Calculated properties

r2SCAN molecular dynamics predicts that one impact of a neutral 50 eV Ar atom on HfO2(-111) (monoclinic, clean surface) (polar angle 75° from the surface normal, flight line 1.67 Å from Hf 0.9 Å down from the top and 1.94 Å from O 0.4 Å down from the top, slab temperature 0 K, depth = distance below the highest host atom, negative if above) (remark: one trajectory, not a mean) has an instantaneous projectile kinetic energy (t = 0.8 fs) of 50.02 eV, an instantaneous projectile kinetic energy (t = 5 fs) of 50.05 eV, an instantaneous projectile kinetic energy (t = 9.2 fs) of 50.06 eV, an instantaneous projectile kinetic energy (t = 13.4 fs) of 50.04 eV, an instantaneous projectile kinetic energy (t = 17.6 fs) of 50.01 eV and an instantaneous projectile kinetic energy (t = 21.7 fs) of 49.97 eV.
r2SCAN molecular dynamics gives one impact of a neutral 25 eV F atom on substrate-free single-layer h-BN (at normal incidence, aimed 0.1 Å from the highest B, flight line 0.10 Å from B and 1.38 Å from N, both in the top level, 0 K slab, depth below the top host atom, with heights above it negative) (remark: one trajectory, not a mean) an instantaneous projectile kinetic energy (t = 0.6 fs) of 25.42 eV, an instantaneous projectile kinetic energy (t = 4.5 fs) of 25.50 eV, an instantaneous projectile kinetic energy (t = 8.4 fs) of 25.37 eV, an instantaneous projectile kinetic energy (t = 12.3 fs) of 20.67 eV, an instantaneous projectile kinetic energy (t = 14.7 fs) of 5.30 eV and an instantaneous projectile kinetic energy (t = 28.1 fs) of 0.90 eV.